Simulation summary

Formula	Symmetry	Case	Theory	Remark	Result
a-SiOCN containing 11 at.% H (Si$_{40}$O$_{40}$N$_{18}$C$_{10}$H$_{14}$ cell)	-	one H2 molecule, at the minimum-energy site of one simulation cell, centre 2.95 Å from the closest atom of the guest-free glass, closest contact H···H = 2.84 Å	PBE0-D3(BJ) on r2SCAN+rVV10 geometries	not checked against measurements; the glass is a bond-switching model	E$_{sol}$ (vs. free gas, < 0 if bound) -0.16 eV
hexagonal TiB$_{2}$	P6/mmm	Al$_{Ti}$ defect, chemical potentials bounded by the elemental phases or spontaneous vacancy formation, competing compounds not considered	r²SCAN	not checked against measurements; may not be converged with the cell's size	E$_{sol}$(Al), Ti-rich, μ_Al = E$_{bulk}$(Al) 3.44 eV; E$_{sol}$(Al), B-rich, μ_Al = E$_{bulk}$(Al) 0.07 eV
additional ruthenium atom in an a-C:H matrix with 36 atomic percent hydrogen	-	charge state +1, E$_{F}$ at midgap, averaged over the lowest-energy site of each cell	PBEsol on r2SCAN geometries	not checked against measurements; the glass is a bond-switching model	E$_{sol}$ vs. bulk Ru 3.25 eV; solution energy relative to an isolated Ru atom -4.52 eV
cubic Ir	Fm$\bar{3}$m	bound vacancy–carbon pair, C adjacent to 5 Ir, including the cost of creating the vacancy, diamond as the carbon source	r2SCAN+rVV10 on rescaled r2SCAN geometries	not checked against measurements	solution energy E$_{sol}$ excluding zero-point energy 3.46 eV